Calculated properties

- germanium carbide (GeC) (P-6m2), -3% biaxial strain in the (0001) plane, other dimensions held: TM calculated energy band gap 0.25 eV